Simulation summary

dimerized Si0.5Ge0.5(100)-(2×1) with all dimer atoms singly capped by hydrogen, etch step (*Ge)(*Si)GeF2 + HF(g) + H2O(g) → (*Ge)GeF3 + *SiH + H2O(g) (HF breaking the Ge-Si back bond, with H2O as the proton's relay; once the site has reacted with 1 HF), reactive Ge, pre-reaction bond lengths F 1.75, F 1.77, Si 2.39, Ge 2.43 Å, 2.39 Å bond broken, 1.22 nm² supercell by r2SCAN+rVV10 (remark: one random arrangement of the alloy) → TS imag. freq. (lower limit) 902 cm⁻¹
α-cristobalite SiO2(101) with a single-silanol density of 4.9 nm⁻², reaction Y-O-H* + Sn(NMe2)4 → Y-O-Sn(NMe2)3* + HNMe2 (next cycle's ligand exchange; following O-H* + YCp3 → O-Y(C5H5)2* + CpH and then O-Y(C5H5)2* + H2O → O-Y(C5H5)(OH)* + CpH and then O-Y(C5H5)(OH)* + H2O → O-Y(OH)2* + CpH; the grafted Y is bonded to three O and one OH of the surface), simulation box cross-sectional area: 1.63 nm2 by transition-state theory on r2SCAN+rVV10 (remark: this method missed its lab check on barriers; a barrierless path may exist; a surface group had already gained or lost an atom, unlike in the equation; the starting fragment isn't quite the equation's) → log10(kf/s⁻¹) at 100 °C starting from the adsorbed pre-reaction complex 9.6, log10(kf/s⁻¹) at 200 °C starting from the adsorbed pre-reaction complex 10.3, log10(kf/s⁻¹) at 300 °C starting from the adsorbed pre-reaction complex 10.8, log10(kf/s⁻¹) at 400 °C starting from the adsorbed pre-reaction complex 11.1
bare Rh(111), band of the in-plane vibration of H bonded to three Rh (mixed with the up-and-down vibration of H bonded to three Rh; the higher in wavenumber of 2 such; one mode per cell) at the reacting site after the step SiH2Cl* → SiH2* + Cl* (earlier: SiH2Cl2 dissociates at its bond to Cl), 1.0 nm² cell by r2SCAN+rVV10 (remark: not checked against measurements; the product may have lower forms) → IIR per cell (E ⊥ surface) 0.5 km/mol
beta-N4Si3, substitutional C on the Si site, spin state with total moment 0 μB for defect charge 0 and 1 μB for defect charge -1 by HSE06 (remark: one charge is never the lowest (negative U); such energies were too low in their lab check) → Franck-Condon photoionization energy for electron release from charge -1 3.15 eV, vertical luminescence energy for valence-band hole capture, initial defect charge -1 2.62 eV
InGaZnO4 (indium gallium zinc oxide) in P2/m, no. 10, F–Hf defect pair (F_{i}–Hf_{In}), cation-ordered model, 6-fold O-coordinated In site, mean neighbour distance 2.19 Å, spin moment 1 μB at charge +1 and 0 μB at charge 0, higher-energy local minimum at charge 0 by HISS + one-dimensional multiphonon theory with HSE06 coupling (remark: other routes probably dominate; such values missed their lab check badly, and real capture can be far faster) → σn (direct multiphonon, 300 K, q = +1) 2.5e-16 cm²
hexagonal La2O3, vacancy–Sr defect pair (V_{O}–Sr_{La}), charge 0, spin 1/2, on the O site with 6 La at a mean 2.73 Å, about Cs symmetry, nucleus: La with 7 O at 2.35 to 2.73 Å, 3.82 Å from the atom with the most spin, mean of 2 alike by HSE06 → Voronoi atomic spin population ρ 0.001 electrons
substitutional Ta on the Al sublattice at the Σ9 (221)/[1-10] STGB in CsCl-type NiAl, preferred segregation site, areal solute density 1/0.74 nm⁻² by r²SCAN → minimum Ta-Ni distance from the solute 2.48 angstrom, minimum Ta-Al distance from the solute 2.72 angstrom, net Bader charge of the Ta solute 0.97 e, site volume of the Ta solute from Voronoi tessellation 13.5 Å³
the first intermediate in the aqueous cleavage of the Si-Ge bond of Si(GeH3)(OH)2-GeH3 (a cluster model of SiGe) by OH⁻, no further explicit waters, etchant at 1 mol/L, associative path; at this point: adduct by B3LYP-D4/C-PCM → length of the Si–Ge bond to the leaving group 2.637 angstrom
loss of one H atom from adsorbed BH3 to the Mo(110) surface, leaving BH2* and H*, at a N(CH3)2 precoverage of 4.5 per nm², slab area 1.12 × 10⁻¹⁴ cm² per cell by harmonic transition-state theory on r2SCAN+rVV10//rev-vdW-DF2 (remark: the same calculation in rev-vdW-DF2 missed its lab check on clean surfaces' barriers; the layer rearranges into a higher form than its reference, and a lower one may exist; any barrier to entering the layer is left out) → log10 of the unblocked reaction probability per gas-surface encounter at 300 °C (no blocking by the layer) 0.0
Sn in I41/amd, no. 141, β-Sn structure, shear on the (010) plane in the [100] direction, all other stress components relaxed by r²SCAN → E_strain at shear strain γ = 1.4% 0.5 meV/atom, E_strain at shear strain γ = 3.5% 3.2 meV/atom, E_strain at shear strain γ = 7% 12.5 meV/atom, E_strain at shear strain γ = 10.5% 26.9 meV/atom, E_strain at shear strain γ = 12.2% 35.5 meV/atom, E_strain at shear strain γ = 14% 44.7 meV/atom
otherwise H-terminated Si(110), band of the Si-H stretch of SiH bonded to three Si (2 modes per cell) beside the reacting site before the step SiH2Cl2(g) → SiH2Cl* + Cl* (at two bonded surface atoms (bare Si and bare Si)), computational cell 1.3 nm² in area by PBEsol (remark: not checked against measurements; rough, from few k-points) → IR intensity per cell summed over both in-plane directions 150 km/mol
amorphous multicomponent oxide with In, Ga and Zn cations in a mole ratio of 1:4:1, O atom (bonded to 1 In, 1 Ga and 1 Zn; 3.23 Å from the defect) at interstitial H (charge -1; as H on metal; nearest metals Ga at 1.6 Å, Ga at 1.6 Å, Ga at 2.5 Å, Ga at 3.1 Å and Ga at 3.3 Å) by r²SCAN (remark: not checked against measurements; a learned potential made the glass; usually not the lowest form at this charge; includes a lasting rearrangement of the glass; without the cell's charged background, about 0.2 eV higher per unit of positive charge; with the core hole its sign may differ) → initial-state chemical shift of the O 1s binding energy from its mean in the defect-free film -0.02 eV, defect-induced initial-state shift in the O 1s binding energy of the same atom -0.06 eV
a shorted capacitor of polar (Pca21) ZrO2 (111) between Ru(0001) electrodes, 6 cation planes thick, hcp Ru strained to fit the film, abrupt single-domain model, polarization counted from cubic fluorite, with 1/2 F added for each outermost cation at its top interface, polarized away from the top interface by r2SCAN+rVV10 (remark: not checked against measurements) → film-center-to-bulk ratio of out-of-plane polarization 107 %
HfCp(NMe2)3 adsorbed on fluorinated bixbyite In2O3(111), with 3.4 bridging F per nm², coverage 0.56 per nm², intact by r2SCAN+rVV10 (remark: a bond of the surface opens) → substrate deformation energy E_def,sub 1.41 eV, adsorbate distortion energy 1.97 eV, interaction energy between the distorted adsorbate and distorted surface -6.02 eV, change in nonlocal dispersion energy on adsorption -1.03 eV
loss of one H atom from adsorbed HCOOH to the Ir(211) surface, leaving COOH* and H*, at a CO precoverage of 9.1 per nm², slab area 1.09 × 10⁻¹⁴ cm² per cell by rev-vdW-DF2 (remark: not checked against measurements) → surface reaction energy ΔE, each adsorbate in its own cell -0.42 eV
amorphous multicomponent oxide with In, Ga and Zn cations in a mole ratio of 3:1:2, O atom (bonded to 3 In and 1 Zn; 3.24 Å from the defect) at an O vacancy with one H 2.0 Å away (charge -1; as H on metal; the missing O was bonded to 3 In; the metals nearest to the vacant site are In at 1.7 Å, In at 1.7 Å, In at 2.2 Å, Ga at 3.6 Å and Ga at 3.6 Å) by r²SCAN (remark: not checked against measurements; a learned potential made the glass; metals trap two of the electrons, and in HSE06 such forms are almost never as stable as charge +1; without the cell's charged background, about 0.2 eV higher per unit of positive charge; with the core hole its sign may differ) → initial-state chemical shift of the O 1s binding energy from its mean in the defect-free film -0.13 eV, defect-induced initial-state shift in the O 1s binding energy of the same atom -0.04 eV
alpha-Al2O3 in R-3c, C on Al's site next to Ca on Al's site, charge -1, spin 1/2, about C1 symmetry, nucleus: Al with 6 O at 1.83 to 1.97 Å, 2.7 Å from the atom with the most spin by HSE06 (remark: the sign means little, as η is near 1) → quadrupole coupling constant CQ(²⁷Al) -1.23 MHz, EFG asymmetry parameter η 0.95
adsorbed iridium cluster of 4 atoms on clean monoclinic ZrO2(-111), energetically preferred flat adsorption geometry by r2SCAN+rVV10 → min. d(Ir–Ir), intracluster 2.33 angstrom, d_min(O_surf) 2.00 angstrom, overall charge state of the cluster from Bader charge analysis 0.01 e, cluster net spin magnetic moment from Hirshfeld analysis 1.9 μB, binding energy of the cluster to the surface, relative to the free cluster in the same frozen geometry (positive if bound) 6.14 eV
Ta2AlC (tantalum aluminum carbide) in P63/mmc, no. 194, Si diffusing by the vacancy mechanism, replacing aluminum, with an aluminum-site vacancy as its partner by r²SCAN (remark: not checked against measurements) → vacancy–solute binding energy, positive for attraction 0.24 eV
macedonite (O3PbTi), substitutional Rh on the Pb site by r2SCAN with HSE06 band edges (remark: less sure for a partly filled d or f shell; a charge may not be stable; the host's gap is unsure) → (2+/+) double donor level above the valence band 0.20 eV, (2+/+) double donor level below the conduction band 2.86 eV, (+/0) donor level above the valence band 1.03 eV, (+/0) donor level below the conduction band 2.02 eV, (0/-) acceptor level above the valence band 1.22 eV, (0/-) acceptor level below the conduction band 1.84 eV
Si2N2O in the amorphous state, reaction Si-O + CH3OH → Si-OCH3 + H-O of one molecule with one Si-O bond, representative scissile bond of 1.64 Å, attacked Si center bearing 1 O and 3 N, departing O 2-fold coordinated by Si with a bond angle of 128° by r2SCAN+rVV10 (remark: a learned potential made the glass; other bonds change too; the attacked bond doesn't fully break) → ZPE(products) − ZPE(free reactant molecule) − ZPE(empty glass) 0.12 eV
COOH on Ru(0001) with 2.0 preadsorbed CH2CHCHCH2 per nm², slab area 1.02 × 10⁻¹⁴ cm² per cell by RPBE//rev-vdW-DF2 (remark: the same calculation in rev-vdW-DF2 missed its lab check on clean surfaces) → formation energy taking H2O(g), CH4(g) and H2(g) as reference states 1.76 eV, change in adsorption energy relative to the clean surface (positive = weaker binding) -0.12 eV
gas-phase ligand exchange between IrH2F4 and SiH4 to form IrH3F3 and SiH3F by PBE0-D3(BJ)//ωB97X-D3(BJ) (remark: not checked against measurements; a species has a lower, rearranged form; strong spin-orbit coupling is left out; a species is a high-lying quartet, not what would really form) → ΔHr(T = 298 K) -56.8 kJ mol⁻¹
freestanding (0001)-oriented film of wurtzite AlN (P63mc, 2 cation layers thick), 2×2 in-plane supercell, A = 33 Å², 3 OH⁻ added to the positive termination and an equal number of H⁺ to the negative one by one-shot HSE06 on r2SCAN+rVV10 orbitals and geometries (remark: not checked against measurements; it may have no barrier to the lower form; only metastable) → surface energy γ (mean of both faces, relative to the crystal and free H2O at 0 K) 0.11 J/m2, relative energy (bulk P63mc wurtzite plus free H2O at 0 K set to zero) 57.6 meV per cation